First-principles data

| Formula | Case | Functional | Remark | Harmonic wavenumber of the guest with the glass held still (highest mode) [cm-1] | Harmonic wavenumber of the guest with the glass held still (2nd highest mode) [cm-1] | Harmonic wavenumber of the guest with the glass held still (3rd highest mode) [cm-1] |
|---|---|---|---|---|---|---|
| SiO2 (amorphous, densified) | one Kr atom, at rest in the lowest-energy site of one cell, centered 2.95 Å from the nearest atom of the pristine glass, shortest contact Kr–O 3.03 Å | r2SCAN+rVV10 | the glass is a bond-switching model | 110 | 80 | 50 |